DFT results

Task: estimate the r2SCAN result for a Ga atom (neighbours O at 1.83, 1.86 and 1.93 Å; H at 1.58 Å; nearest metal Zn at 2.98 Å; 1.58 Å from the defect) at interstitial H (charge -1; as H on metal; nearest metals Ga at 1.6 Å, In at 2.2 Å, Zn at 3.2 Å, Zn at 3.3 Å and Zn at 3.3 Å) in amorphous In-Ga-Zn oxide (In:Ga:Zn = 3:1:2) (remark: such values missed their lab check; a learned potential made the glass; usually not the lowest form at this charge).
Answer: ⁷¹Ga NMR quadrupolar coupling parameter C_Q -21.1 MHz and EFG asymmetry parameter η 0.78

Task: estimate the r2SCAN result for a Ga atom (bonded to 4 O; 2.58 Å from the defect) at an O vacancy holding two H (charge +2; as one H on metal and a hydroxyl; the missing O was bonded to 1 Ga and 3 Zn; nearest metals Zn at 1.8 Å, Zn at 1.9 Å, Zn at 2.7 Å, Ga at 3.1 Å and In at 3.4 Å) in glassy InGaZnO4 (remark: such values missed their lab check; a learned potential made the glass).
Answer: ⁷¹Ga NMR quadrupolar coupling parameter C_Q 22.5 MHz and EFG asymmetry parameter η 0.43